tetragonal Be36 C28 Mg2 Ta9 in P4/mmm, tetragonal was studied in DFT (r2SCAN), where its calculated density equals 6.42 g/cm3, its decomposition energy (negative if stable) equals 29 meV/atom, its atomisation energy per atom equals 6.01 eV/atom and its D(E_F) equals 0.07 per eV per atom. cubic Ni1 Pd7 in Fm-3m, cubic was studied in DFT (r2SCAN), where its calculated density equals 11.48 g/cm3, its decomposition energy (negative if stable) equals 29 meV/atom and its D(E_F) equals 1.36 per eV per atom. Within DFT (r2SCAN), monoclinic Li2 O3 Ta1 in C2, monoclinic is found to have a calculated density of 7.31 g/cm3, a decomposition energy (negative if stable) of 9 meV/atom and an atomisation energy per atom of 5.93 eV/atom. orthorhombic Fe1 Ga1 Ge2 in Cmcm, orthorhombic was studied in DFT (r2SCAN), where its calculated density equals 6.09 g/cm3, its decomposition energy (negative if stable) equals 64 meV/atom, its atomisation energy per atom equals 3.81 eV/atom and its D(E_F) equals 0.27 per eV per atom. Within DFT (r2SCAN), tetragonal Ba1 O1 Ti1 in P4/nmm, tetragonal is found to have a calculated density of 4.44 g/cm3, a decomposition energy (negative if stable) of 143 meV/atom, an atomisation energy per atom of 5.00 eV/atom and a D(E_F) of 0.36 per eV per atom. Within r²SCAN+rVV10, monoclinic N3 P1 Si1 in P21, monoclinic is found to have a calculated density of 3.02 g/cm3 and an atomisation energy per atom of 5.42 eV/atom. trigonal Ga1 Ge1 Nb1 O6 in P321, trigonal (non-spin-polarized) was studied in r²SCAN+U, where its calculated density equals 6.06 g/cm3. Within r²SCAN+U, PtCrO2 in R-3m is found to have a calculated density of 10.38 g/cm3 and a D(E_F) of 0.103 per eV per atom.